Computed values

Crystal & Space group & Theory & Calculated band gap [eV] \\
\hline
Ag$_{3}$InAl$_{2}$Se$_{6}$ & I$\bar{4}$ & HSE06 & 1.79 \\